compound	symmetry	system	functional	calculated direct gap Eg,dir [eV]
GaBP2	P-4m2	-	r²SCAN	0.996
ZnN6	P21/c	+0.5% biaxial strain in the (100) plane	HSE12s	5.486